Simulation summary

At the r2SCAN meta-GGA level, MgCa₃O [Pm-3m] shows a cell volume per atom of 24.4 Å³/atom.
At the r2SCAN meta-GGA level, Mg9In2N8 [C2] shows a cell volume per atom of 13.4 Å³/atom.
According to r2SCAN+rVV10, W₃Be₂P₄N₁₂ [Cmcm] has a cell volume per atom of 9.7 Å³/atom.
At the r2SCAN+rVV10 level, LiSbTe₂ [R-3m] shows a cell volume per atom of 28.2 Å³/atom.